Calculated properties

Calculations on the (10-11) surface plane of rhombohedral Mg3Ni2In2 in R-3m, #166 (11.5 Å slab) with hybrid DFT (HSE06) yield a density of states within about 0.2 eV of the Fermi level of 0.349 states/eV per atom.

With DFT (r2SCAN), we obtain for the (100) surface of ScW in P4/nmm (11.2 Å film) a density of states within about 0.2 eV of the Fermi level of 1.107 states/eV per atom.